Computed values

crystal, space group, case, functional, surface energy [J/m²]
zirconium aluminum arsenide Zr₆AlAs₂, No. 189, "(101̄0)-oriented surface, 12.7-Å-thick slab", r²SCAN, 1.72